Formula	Space group	System	Method	Remark	Result
underdense amorphous InGaZnO₄ of density 4.75 g/cm³	-	In atom (bonded to 5 O; 3.56 Å from the defect) at an O vacancy (charge 0; the missing O was bonded to 2 In and 1 Zn; nearest metals In at 1.8 Å, Zn at 2.2 Å, In at 2.5 Å, Ga at 3.3 Å and In at 3.6 Å)	DFT-r2SCAN	such values missed their lab check, which had only other elements; a learned potential made the glass; includes a lasting rearrangement of the glass	quadrupole coupling C_Q of ¹¹⁵In 353 MHz; field-gradient asymmetry η 0.20
α-quartz SiO2	P3221	N on O's site next to N on O's site, charge -1, spin 1/2, about C1 symmetry, nucleus: Si with 1 N at 1.63 Å and 3 O at 1.64 to 1.65 Å, 3.56 Å from the atom with the most spin	DFT-HSE06	HSE06, which gave the structure, may spread the hole too far; the isotropic part lacks core polarization	isotropic ²⁹Si hyperfine coupling a 13.2 MHz; axial ²⁹Si hyperfine coupling b (A∥ = a + 2b) -1.99 MHz